4L-WSe2 in the AbA-BcB-AbA-BcB configuration (stacking written from the bottom layer up, anion sites capitalized) was studied in HSE06 on r2SCAN+rVV10 geometries (remark: not checked against measurements), where its mean on-site electrostatic potential of layer 2 with respect to that of layer 1 (layers labeled from the bottom) equals -35.6 mV, its mean on-site electrostatic potential of layer 3 with respect to that of layer 2 (layers labeled from the bottom) equals 43.3 mV and its mean on-site electrostatic potential of layer 4 with respect to that of layer 3 (layers labeled from the bottom) equals -50.8 mV.
a 5-layer stack of BN in Ab Bc Cb Ba Ac stacking (stacking written from the bottom layer up, anion sites capitalized) was studied in DFT (LDA) (remark: not checked against measurements), where its mean on-site electrostatic potential of layer 2 with respect to that of layer 1 (layers labeled from the bottom) equals 161.0 mV, its mean on-site electrostatic potential of layer 3 with respect to that of layer 2 (layers labeled from the bottom) equals 6.9 mV, its mean on-site electrostatic potential of layer 4 with respect to that of layer 3 (layers labeled from the bottom) equals 145.6 mV and its mean on-site electrostatic potential of layer 5 with respect to that of layer 4 (layers labeled from the bottom) equals 131.2 mV.
Within HSE06 on r2SCAN+rVV10 geometries, a 3-layer MoS2 nanosheet with AbA BaB AbA interlayer registry (stacking written from the bottom layer up, anion sites capitalized) (remark: not checked against measurements) is found to have a mean on-site electrostatic potential of layer 2 with respect to that of layer 1 (layers labeled from the bottom) of 6.1 mV and a mean on-site electrostatic potential of layer 3 with respect to that of layer 2 (layers labeled from the bottom) of -6.1 mV.